First-principles data

NbOBr2 (Cm) | rev-vdW-DF2 | magnetic moment: 0.0 μB/atom
hexagonal CuSrGe (P-6m2) | r²SCAN | magnetic moment: 0.0 μB/atom